DFT results

[HSE06 ΔSCF on r2SCAN geometries] alpha-Al2O3, Zn(Al)–Vac(O) pair, charge -1, atom: Al with 5 O at 1.80 to 2.00 Å, 2.0 Å from the defect (remark: such values missed their lab check, which had only other elements): Al 2p core-level shift (CLS) referenced to the ideal bulk crystal = -0.59 eV